Ac2ZnMnO6 in C2/m, neutral manganese antisite on the actinium site, 30-atom supercell
functional: B3LYP
calculated widest gap near the Fermi level: 2.851 eV
calculated gap between filled and empty levels: 2.851 eV
net spin moment of the cell: 13 μB
largest spin moment on one atom: 3.495 μB

SrCaAl4O8 in Imm2, neutral O vacancy (site 2 of 3), 42-atom cell
functional: HSE06
mean outward shift of the defect site's first shell of neighbours: -0.247 Å
largest shift of a host atom: 0.280 Å

KInP in C2/m, neutral phosphorus vacancy defect, 36-atom simulation cell, with respect to the elemental phases
functional: AM05
remark: doubtful: it includes the strain energy of another functional's geometry
formation energy: 1.8 eV

NaTi2TaO6 in R-3
functional: N12
density of states within about 0.4 eV of the Fermi level: 0.564 states/eV per atom

Ba4Sn11Ge in Imm2
functional: MACE-MPA-0 (machine-learned potential)
shear modulus (Hill average): 17.42 GPa
Young's modulus (Hill average): 44.94 GPa
highest zone-centre vibration of the computed cell: 144.6 cm⁻¹
energy of mixing from BaGe3 and BaSn3 in the I4/mmm structure: 0.838 meV/atom
Poisson's ratio (Hill average): 0.290
longitudinal speed of sound in a polycrystal: 3.064 km/s

Zn2SiO4(100) surface in I-42m, d_slab = 4.7 Å
functional: LDA
remark: doubtful: it includes the strain energy of another functional's geometry
surface energy: 1.0 J/m2

Zr2V3W in R-3m, neutral zirconium vacancy defect, 24-atom supercell
functional: BEEF-vdW
density of states within about 0.4 eV of the Fermi level: 1.442 states/eV per atom

Ba2AuN(11-20) surface in R3m, d_slab = 4.0 Å
functional: PBEsol
ionization energy: 2.8 eV

InFeTa2O8 in Cm
functional: WC
net magnetic moment: 0.4 μB/atom

Ti3WAl2C2 in P3m1, titanium-site molybdenum (site 2 of 3), 1 of 12 replaced
functional: PBEsol
density of states within about 0.4 eV of the Fermi level: 0.423 states/eV per atom

Y8C3NSe4 in R-3m, yttrium-site zirconium (next to 2 C and 1 N), Zr doping level: 3.12%
functional: r²SCAN
density of states within about 0.4 eV of the Fermi level: 0.194 states/eV per atom

K2CO3 in P21/c, neutral C vacancy, 24-atom cell
functional: HLE17
calculated widest gap near the Fermi level: 3.708 eV
calculated gap between filled and empty levels: 3.708 eV